DFT results

We ran LDA on monoclinic ZrNbV4Ir2 in Pm, No. 6 (remark: doubtful: it includes the strain energy of another functional's geometry) and found that its mixing energy relative to ZrNb5Ir2 and ZrV5Ir2 in the P-4m2 structure is 15.22 meV atom⁻¹.